{"formula": "In3GaBi4", "sg": "P-43m", "xc": "GGA-PBE", "heat of formation [eV per atom]": 0.0}
{"formula": "BiNb2SbS4", "sg": "P-3m1", "xc": "SCAN", "calculated energy band gap [eV]": 0.0}
{"formula": "CuSnO2", "sg": "P4mm, #99", "case": "-3.6% (001) biaxial strain", "xc": "r2SCAN+D3(BJ)", "calculated energy band gap [eV]": 0.0}
{"formula": "HfTaAlC", "sg": "P-3m1, #164", "xc": "PET-OMat-S (machine-learned potential)", "elastic tensor component C44 [GPa]": 112.6}
{"formula": "SnWTe4", "sg": "P-6m2", "case": "-3% biaxial strain in the (0001) plane", "xc": "rev-vdW-DF2", "lattice strain perpendicular to the (0001) planes [%]": 1.951}
{"formula": "Mg7S5Se2", "sg": "I-4m2, #119", "xc": "SevenNet-l3i5+D3(BJ) (machine-learned potential)", "Hill shear modulus [GPa]": 16.77, "E_VRH [GPa]": 45.83, "elastic tensor component C11 [GPa]": 84.85, "elastic tensor component C12 [GPa]": 36.37, "elastic tensor component C13 [GPa]": 50.24, "elastic tensor component C33 [GPa]": 70.32}
{"formula": "rock-salt InTe", "xc": "GGA-PBEsol", "remark": "without LO-TO splitting", "top zone-centre optical mode [cm⁻¹]": 89}
{"formula": "TiSiN2O", "sg": "Cc, #9", "xc": "GGA-PBE", "remark": "doubtful", "conduction-band effective mass [m_0]": 3.12}